Calculated properties

Crystal	Space group	Case	Theory	Magnetic moment [μB per atom]
ScCu2O4	I41/a	on the lattice of GdCu2O4	HISS	0.1